Calculated properties

With BEEF-vdW, we obtain for CsIr2Al9 in P6/mmm a magnetic moment of 0.0 μB per atom.
Calculations on InTe in #225 with DFT-r2SCAN yield a ρ<sub>calc</sub> of 6.66 g/cm^3, a cohesive energy E<sub>c</sub> of 2.72 eV atom⁻¹ and a N(E<sub>F</sub>) of 0.461 per eV per atom. In the lab, InTe (I4/mcm) shows a density of 6.29 g/cm³ (298 K).